## orthorhombic Ti₅VC₃ (Cmmm), neutral vanadium vacancy, 36-atom supercell
hybrid DFT (HSE06) results
density of electronic states g(E) within roughly 0.4 eV on either side of the Fermi level: 0.478 states/eV per atom

## tetragonal LaSc₂Zn (P4/mmm), neutral La vacancy, 32-atom supercell
vdW-DF2 results
density of electronic states g(E) within roughly 0.4 eV on either side of the Fermi level: 1.412 states/eV per atom

## monoclinic La₃InO₃ (C2/m), neutral In vacancy, 28-atom supercell
vdW-DF results
remark: doubtful
density of electronic states g(E) within roughly 0.4 eV on either side of the Fermi level: 0.313 states/eV per atom

## orthorhombic Cr₃MoFe₂ (Amm2)
DFT-PBEsol results
density of electronic states g(E) within roughly 0.4 eV on either side of the Fermi level: 0.895 states/eV per atom
spin polarization near the Fermi level: 6.98 %
largest on-site spin moment: 2.117 μ_B

## ZrMoSeTe3 (P3m1)
r2SCAN+rVV10 results
density of electronic states g(E) within roughly 0.4 eV on either side of the Fermi level: 0.320 states/eV per atom

## L12 Pt3Sn (Pm-3m), Au substituting for Pt, 16.7% Au
r2SCAN+SOC results
density of electronic states g(E) within roughly 0.4 eV on either side of the Fermi level: 0.421 states/eV per atom

## trigonal Ag₃Al₅ (P3m1), substitutional Zn impurity at the Ag site (site 2 of 6), doped with 16.7% zinc
HISS results
density of electronic states g(E) within roughly 0.4 eV on either side of the Fermi level: 0.272 states/eV per atom

## D022 titanium trialuminide, substitutional As impurity at the Al site (site 1 of 2), substitution level 1/27
hybrid DFT (HSE06) results
density of electronic states g(E) within roughly 0.4 eV on either side of the Fermi level: 0.287 states/eV per atom

## hexagonal Ti₄InN₂S (P6̄m2), neutral S vacancy, 32-atom supercell
MS-PBEl results
density of electronic states g(E) within roughly 0.4 eV on either side of the Fermi level: 0.548 states/eV per atom

## Ca2Cu2Sn (C2/c), (010) surface, 8.4 Å film
DFT (LDA) results
density of electronic states g(E) within roughly 0.4 eV on either side of the Fermi level: 0.448 states/eV per atom

## VPd2Au2 (I4/mmm), neutral V-on-Au antisite, 25-atom cell
DFT (r2SCAN) results
density of electronic states g(E) within roughly 0.4 eV on either side of the Fermi level: 0.677 states/eV per atom
spin polarization near the Fermi level: 25.62 %
total magnetization of the cell: 12.66 μ_B
largest on-site spin moment: 2.368 μ_B

## TiTaNbRu3 (P4mm)
TM results
density of electronic states g(E) within roughly 0.4 eV on either side of the Fermi level: 0.719 states/eV per atom

## Hf₂Ti₂Se₇Te, neutral Ti vacancy (next to 5 Se and 1 Te) in a sheet, 36-atom supercell
DFT-PBEsol results
density of electronic states g(E) within roughly 0.4 eV on either side of the Fermi level: 0.252 states/eV per atom

## hexagonal Ta₂MoN₃ (P6̄2m)
LAK results
density of electronic states g(E) within roughly 0.4 eV on either side of the Fermi level: 0.523 states/eV per atom

## beta-W-type Nb₃In, substitutional W impurity at the In site, substitution level 1/8
DFT (LDA) results
density of electronic states g(E) within roughly 0.4 eV on either side of the Fermi level: 1.185 states/eV per atom

## triclinic ScHf₅N₅ (P1̄), substitutional O impurity at the N site (site 2 of 3), substitution level 1/15
MS1 results
density of electronic states g(E) within roughly 0.4 eV on either side of the Fermi level: 0.319 states/eV per atom

## cubic UTl₃ (Pm3̄m)
DFT-PBEsol results
density of electronic states g(E) within roughly 0.4 eV on either side of the Fermi level: 1.647 states/eV per atom
largest on-site spin moment: 2.572 μ_B
observed: ordered moment = 1.6 μB (AuCu3 type, for U, 4.2 K, neutron diffraction)

## cubic Y₆In₂NO (Fm3̄m), substitutional S impurity at the N site, doped with 25% sulfur
hybrid DFT (HSE06) results
density of electronic states g(E) within roughly 0.4 eV on either side of the Fermi level: 0.419 states/eV per atom

## hexagonal TiCu₂ (P6/mmm), substitutional Mg impurity at the Ti site, substitution level 1/9
DFT (LDA) results
density of electronic states g(E) within roughly 0.4 eV on either side of the Fermi level: 0.693 states/eV per atom

## orthorhombic TiCoIr (Imma)
DFT (LDA) results
density of electronic states g(E) within roughly 0.4 eV on either side of the Fermi level: 1.397 states/eV per atom

## tetragonal Ti₅Se₄ (I4/m), substitutional Ta impurity at the Ti site (12-fold site), substitution level 1/15
r2SCAN-L results
density of electronic states g(E) within roughly 0.4 eV on either side of the Fermi level: 0.735 states/eV per atom

## cubic NbRu₂Al (Fm3̄m)
MN12-SX results
density of electronic states g(E) within roughly 0.4 eV on either side of the Fermi level: 0.018 states/eV per atom

## monoclinic Ge₉C (Cm)
DFT (r2SCAN) results
density of electronic states g(E) within roughly 0.4 eV on either side of the Fermi level: 0.051 states/eV per atom

## hexagonal TiAl₂ (P6₃/mmc), substitutional vanadium impurity at the Ti site, substitution level 1/12
DFT (r2SCAN) results
density of electronic states g(E) within roughly 0.4 eV on either side of the Fermi level: 0.430 states/eV per atom

## Sc2AsO (R-3m)
MS-B86bl results
density of electronic states g(E) within roughly 0.4 eV on either side of the Fermi level: 0.374 states/eV per atom

## monoclinic PtAu₂Cu₃ (C2/m)
r2SCAN-L results
density of electronic states g(E) within roughly 0.4 eV on either side of the Fermi level: 0.296 states/eV per atom

## HfPd6Ag (P4/mmm), Cu substituting for Ag, 1 in 4
HSE12s results
density of electronic states g(E) within roughly 0.4 eV on either side of the Fermi level: 0.494 states/eV per atom

## monoclinic Ba₂InTe₄ (P2₁/m)
r2SCAN+SOC results
density of electronic states g(E) within roughly 0.4 eV on either side of the Fermi level: 0.082 states/eV per atom

## PdNb2S6 (C2/m), Bi substituting for S (site 2 of 3), 1 in 18
rVV10 results
density of electronic states g(E) within roughly 0.4 eV on either side of the Fermi level: 0.301 states/eV per atom

## Y2Ni4CuAs3 (P-4m2), neutral Ni vacancy (site 2 of 3), 30-atom cell
DFT (r2SCAN) results
density of electronic states g(E) within roughly 0.4 eV on either side of the Fermi level: 0.515 states/eV per atom

## Zr2Nb2WC5 (Cm), Lu substituting for Zr (site 2 of 2), 1 in 6
hybrid DFT (HSE06) results
density of electronic states g(E) within roughly 0.4 eV on either side of the Fermi level: 0.231 states/eV per atom

## FeIr3AgRh11 (P4/mmm)
BEEF-vdW results
density of electronic states g(E) within roughly 0.4 eV on either side of the Fermi level: 1.266 states/eV per atom
spin polarization near the Fermi level: -1.58 %
largest on-site spin moment: 3.069 μ_B